| Compound | Case | Functional | Remark | Ea(molecular desorption, 250 °C) in the Arrhenius rate law [eV] | Decadic logarithm of the molecular desorption rate constant in s⁻¹ at 150 °C | Decadic logarithm of the molecular desorption rate constant in s⁻¹ at 250 °C | Decadic logarithm of the molecular desorption rate constant in s⁻¹ at 350 °C |
|---|---|---|---|---|---|---|---|
| SiOCH model surface of methylated a-SiO2 (2.8 Si-CH3/nm², 1.4 OH/nm²) | bis(cyclopentadienyl)ruthenium adsorbed on a full inhibitor layer of butylphosphonic acid (bound by BuPO3H2 + OH* → PC4H10O3* + H2O; 0.7 per nm²), 1.45 nm² supercell | transition-state theory on rev-vdW-DF2//r2SCAN+rVV10 | not checked against measurements; one patch of a glass that a learned potential made; the slab may have a lower form; with estimated vibrations | 0.55 | 9.7 | 11.0 | 11.8 |